DFT results

1. Sr₂PtGa₃ (Fmmm): r²SCAN heat of formation -0.70 eV/atom
2. SrAu₂Si (Cmcm): r²SCAN minimum gold–silicon bond distance d_min 2.48 Å, minimum strontium–silicon bond distance d_min 3.20 Å
3. CsBiCuF₆ (P1): r²SCAN hull distance 64 meV per atom, cohesive energy 3.76 eV/atom, crystallographic density D_x 4.91 g/cm^3, formation energy per atom including spin-orbit coupling -2.351 eV/atom
4. ZnMnF₄ (P2₁/c): r2SCAN+U pressure derivative of the band gap -9.6 meV/GPa, theoretical derivative of the band gap with respect to ln V 0.97 eV, theoretical derivative of the smallest direct gap with respect to ln V 0.72 eV, logarithmic volume derivative of the magnetic moment 0.04, bulk modulus 100 GPa